Calculated properties

Task: estimate the rev-vdW-DF2//r2SCAN+rVV10 result for the reaction Hf-N-H* + WF6 → Hf-N-WF5* + HF (next cycle's ligand exchange; following N-H* + HfCl4 → N-HfCl3* + HCl and then N-HfCl3* + NH3 → N-HfCl2(NH2)* + HCl and then N-HfCl2(NH2)* + NH3 → N-HfCl(NH2)2* + HCl and then N-HfCl(NH2)2* + NH3 → N-Hf(NH2)3* + HCl; the grafted Hf is bonded to one N and two NH2 of the surface) on β-Si3N4(0001) with 6.0 NH2 and 6.0 NH per nm² (1.50 nm² cell) (remark: r2SCAN+rVV10 missed its lab check on barriers; other bonds change too).
Answer: activation barrier from an intermediate 0.83 eV, E_TS relative to separated reactants -1.27 eV and backward barrier from an intermediate 0.87 eV

Task: estimate the r2SCAN+rVV10 result for the etch step (*Si)GeCl3 + HF(g) → *SiH + GeCl3F(g) (HF breaking the last Ge-Si back bond) on Si(111) terminated with one H per outermost Si atom (simulation cell with a 1.15 nm² cross-section parallel to the surface) (remark: this method missed its lab check on barriers).
Answer: energy barrier from the adsorbed state 2.27 eV, transition state energy with respect to the separated reactants 2.00 eV and reverse activation energy from the adsorbed products 2.01 eV

Q: What does HSE06-D3(BJ)//r2SCAN+rVV10 give for the reaction GeH2(g) + H* → GeH3* (insertion in a surface bond) at a surface Ge atom next to Si on hydrogen-passivated silicon (001) surface with 2×1 periodicity (cell cross-section 2.36 nm² parallel to the surface) (remark: not checked against measurements)?
A: The energy barrier measured from the adsorbed state is 0.24 eV, the E_TS relative to separated reactants is -0.89 eV and the activation energy of the reverse reaction is 1.53 eV.

Task: estimate the r2SCAN+rVV10 result for the ligand transfer F* + BCl3 → Cl* + BFCl2, which hands Cl to the added Al atom (originally bonded to 5 F; already with 2 Cl in place of as many F) on α-AlF3(01-12) + 1 AlF3 (simulation cell with a 1.92 nm² cross-section parallel to the surface) (remark: this method missed its lab check on barriers; a higher saddle may lie on the way; the barrier may be largely the molecule's release from another site).
Answer: energy barrier from the adsorbed state 1.58 eV, transition state energy with respect to the separated reactants 0.47 eV and overall activation energy with desorption included, taken as the largest climb from any state to a later one 1.58 eV

Q: What does rev-vdW-DF2//r2SCAN+rVV10 give for the reaction aniline → NHPh* + H* (by N-H scission) on clean amorphous Al2O3 (cell footprint 1.11 nm²) (remark: r2SCAN+rVV10 missed its lab check on barriers; one patch of a glass that a learned potential made)?
A: The reaction barrier from the adsorbed state is 0.85 eV and the E_TS relative to the separated reactants is -0.77 eV.

Task: estimate the RPBE//r2SCAN+rVV10 result for the reaction H* + H* → H2(g) (recombinative desorption) at neighbouring atoms of two dimers in one row (Si-H and Si-H) on otherwise clean Si(001)-2×1, with one P atom as the first atom's partner in its dimer (2.36 nm² cell) (remark: r2SCAN+rVV10 missed its lab check on barriers; a bare dimer is flat rather than buckled in some state).
Answer: E_act 2.04 eV and reverse activation energy from the adsorbed products 0.26 eV

Q: What does optB88-vdW//r2SCAN+rVV10 give for the reaction AlMe2(OiPr) → AlMe(OiPr)* + Me* (AlMe2(OiPr) = isopropoxodimethylaluminium) on amorphous HfO2 film surface with an areal OH density of 6.7/nm² (cell footprint 1.19 nm²) (remark: r2SCAN+rVV10 missed its lab check on barriers; includes a rearrangement of the surface; one patch of a glass that a learned potential made)?
A: The reaction barrier from the adsorbed state is 0.91 eV.

Task: estimate the HSE06-D3(BJ)//r2SCAN+rVV10 result for the etch step (*O)SiF3 + CHF3(g) → *OCHF2 + SiF4(g) (CHF3 breaking the last Si-O back bond; once the site has reacted with 2 HF) on α-cristobalite SiO2(101) with 4.9 single silanols per nm² (1.63 nm² cell) (remark: r2SCAN+rVV10 missed its lab check on barriers).
Answer: activation energy E_a with respect to the adsorbed reactant state 2.82 eV, TS energy relative to isolated reactants 2.52 eV, reverse activation energy relative to the adsorbed products 2.86 eV and effective barrier (largest energy rise from an earlier to a later state along the pathway, including desorption) 2.82 eV

Task: estimate the HSE06-D3(BJ)//r2SCAN+rVV10 with a CCSD(T) cluster correction result for the reaction Al(CH3)3(g) + H* → Al(CH3)2* + CH4(g) (exchange with a surface group; the two bonds swap partners) at a surface C atom on H-covered 4H-SiC(000-1) (0.98 nm² cell) (remark: not checked against measurements).
Answer: reaction barrier with respect to the adsorbed initial state 1.53 eV, TS energy relative to isolated reactants 0.99 eV, reverse activation energy relative to the adsorbed products 2.01 eV and effective barrier with desorption included (largest climb from any state to a later one along the reaction path) 1.53 eV

Task: estimate the optB88-vdW//r2SCAN+rVV10 result for the reaction Ru(EtCp)(NC4H4) → Ru(NC4H4)* + EtCp* (Ru(EtCp)(NC4H4) = (ethylcyclopentadienyl)(pyrrolyl)ruthenium) on m-ZrO2(-111) hydroxylated with 4.5 bridging OH nm⁻² (cell footprint 1.33 nm²) (remark: r2SCAN+rVV10 missed its lab check on barriers).
Answer: reaction barrier from the adsorbed state 2.91 eV and E_TS relative to the separated reactants 1.21 eV

Q: What does rev-vdW-DF2//r2SCAN+rVV10 give for the reaction Ga(C2H5)3(g) → Ga(C2H5)2* + C2H5* (dissociative adsorption) at the two atoms of one dimer (bare As and bare As) on clean GaAs(001)-c(4×4)β (the dimer is the middle one of its block, 1.28 nm² cell) (remark: r2SCAN+rVV10 missed its lab check on barriers)?
A: The energy barrier measured from the adsorbed state is 1.36 eV, the E_TS relative to separated reactants is 0.63 eV, the activation energy of the reverse reaction is 1.88 eV and the energetic span of the reaction path (largest rise from any state to a later one) is 1.36 eV.

Q: What does HSE06-D3(BJ)//r2SCAN+rVV10 give for the reaction SiHCl3(g) → SiHCl2* + Cl* (dissociative adsorption; SiHCl2 goes to the As atom and Cl to the Si atom) at the two atoms of one dimer (bare Si and bare As) on otherwise H-passivated Si(001)-2×1 surface (cell cross-section 2.36 nm² parallel to the surface) (remark: r2SCAN+rVV10 missed its lab check on barriers)?
A: The energy barrier measured from the adsorbed state is 0.88 eV, the E_TS relative to separated reactants is 0.37 eV and the energetic span of the reaction path (largest rise from any state to a later one) is 0.88 eV.

Task: estimate the PBE0-D3(BJ) on r2SCAN+rVV10 geometries result for the reaction Si-CH3 + NH3 → Si-NH2 + CH4 of one molecule with one Si-CH3 bond in organosilicate glass (SiCOH) with two methyl groups to three Si (modelled as Si27C18O45H54) (at the bond with the lowest transition state found) (remark: barely checked against measurements; the glass is a bond-switching model; probably about 0.2 eV too low, to judge by coupled cluster on molecules).
Answer: energy barrier relative to the most stable pre-reaction complex at the bond 1.54 eV

Q: What does optB88-vdW//r2SCAN+rVV10 give for the reaction HfCp2Cl2 → Hf(C5H5)Cl2* + C5H5* (HfCp2Cl2 = dichlorobis(cyclopentadienyl)hafnium) on bare TiN(100) (1.16 nm² cell) (remark: r2SCAN+rVV10 missed its lab check on barriers; the path was followed in a higher electronic state)?
A: The reaction barrier from the adsorbed state is 1.06 eV and the E_TS relative to the separated reactants is -0.18 eV.

Q: What does RPBE//r2SCAN+rVV10 give for the reaction SnH3* → SnH* + H2(g) (elimination from an adsorbed fragment; the group's H leaves with one of its own H atoms) at the two atoms of one dimer (Ge-SnH3 and Ge-H) on otherwise H-passivated Ge(001)-2×1 surface (cell cross-section 2.56 nm² parallel to the surface) (remark: not checked against measurements; a higher saddle may lie on the way; a lower path may exist; the surface rearranged as it relaxed)?
A: The E_act is 1.26 eV and the reverse activation energy from the adsorbed products is 0.94 eV.

Task: estimate the optB88-vdW//r2SCAN+rVV10 result for the reaction MoO2Cl2 → MoOCl2* + O* on clean (100) surface of TiC (cell footprint 1.21 nm²) (remark: r2SCAN+rVV10 missed its lab check on barriers; a higher saddle may lie on the way).
Answer: reaction barrier from the adsorbed state 1.77 eV and E_TS relative to the separated reactants -1.62 eV

Q: What does optB88-vdW//r2SCAN+rVV10 give for the reaction SiMe2(NMe2)2 → C6H17N2Si* + H* (by C-H scission; SiMe2(NMe2)2 = bis(dimethylamino)dimethylsilane) on pristine Co(0001) (cell footprint 0.84 nm²) (remark: r2SCAN+rVV10 missed its lab check on barriers; crowded by its periodic images)?
A: The reaction barrier from the adsorbed state is 0.70 eV and the E_TS relative to the separated reactants is -0.53 eV.

Q: What does RPBE//r2SCAN+rVV10 give for the reaction Te (adatom) + P (top layer) → Te (top layer) + P (adatom) (an adatom's exchange into the top layer) on clean InP(110) surface (cell cross-section 1.47 nm² parallel to the surface) (remark: not checked against measurements; a lower path may exist)?
A: The E_act is 1.52 eV and the activation energy of the reverse reaction is 1.01 eV.

Task: estimate the ωB97M-V//r2SCAN+rVV10 result for the reaction O-SiHCl2* + H2O → O-SiHCl(OH)* + HCl (co-reactant's ligand exchange; following O-H* + SiHCl3 → O-SiHCl2* + HCl; the grafted Si is bonded to one O of the surface) on OH-covered a-InGaZnO4 with 6.9 OH nm⁻² (cell cross-section 1.16 nm² parallel to the surface) (remark: r2SCAN+rVV10 missed its lab check on barriers; a higher saddle may lie on the way; a lower path may exist; one patch of a glass that a learned potential made; the saddle covers only part of the step).
Answer: energy barrier measured from the adsorbed state 1.06 eV, E_TS relative to separated reactants 0.35 eV and reverse activation energy from the adsorbed products 0.54 eV

Task: estimate the r2SCAN+rVV10 result for the reaction BuSH → SBu* + H* (by S-H scission, on the surface's metal atoms; BuSH = butanethiol) on (0001)-oriented Ru with a (2×2) superstructure of hcp-bound O (one O per four surface Ru atoms) (cell footprint 1.01 nm²) (remark: this method missed its lab check on barriers).
Answer: reaction barrier from the adsorbed state 0.57 eV and E_TS relative to the separated reactants -1.34 eV

Task: estimate the optB88-vdW//r2SCAN+rVV10 result for the reaction Hf(MeCp)2Me(OMe) → C14H19HfO* + H* (by C-H scission; Hf(MeCp)2Me(OMe) = methoxo(methyl)bis(methylcyclopentadienyl)hafnium) on pristine W(110) (cell footprint 1.13 nm²) (remark: r2SCAN+rVV10 missed its lab check on barriers; crowded by its periodic images; the adsorbed molecule has a nearly broken bond).
Answer: reaction barrier from the adsorbed state 0.20 eV

Q: What does HSE06-D3(BJ)//r2SCAN+rVV10 give for the reaction O-H* + Mo(C6H6)2 → O-Mo(C6H6)(C6H6·H)* on Cu2O(100) with 5.6×10¹⁴ cm⁻² bridging OH (copper native oxide model) (cell footprint 1.43 nm²) (remark: r2SCAN+rVV10 missed its lab check on barriers; a lower path may exist)?
A: The reaction barrier from the adsorbed state is 1.80 eV.

Task: estimate the r2SCAN+rVV10 result for the etch step *Ga + *NH2 + HF(g) → *Ga-F + NH3(g) (HF turning NH2 into NH3; once the site has reacted with 2 HF) on bare GaN(10-10) (0.99 nm² cell) (remark: not checked against measurements).
Answer: activation energy E_a with respect to the adsorbed reactant state 1.71 eV, TS energy relative to isolated reactants 0.70 eV and reverse activation energy relative to the adsorbed products 0.83 eV

Q: What does RPBE//r2SCAN+rVV10 give for the reaction Zr(NMe2)4 → Zr(NMe2)3* + NMe2* (Zr(NMe2)4 = tetrakis(dimethylamido)zirconium) on pristine Mo(110) (cell footprint 1.12 nm²) (remark: r2SCAN+rVV10 missed its lab check on barriers; a higher saddle may lie on the way; crowded by its periodic images)?
A: The reaction barrier from the adsorbed state is 0.51 eV.